First-principles data

r2SCAN+rVV10 predicts that 3R-MoTe$_2$ (0001) has a surface energy of 0.19 J/m2.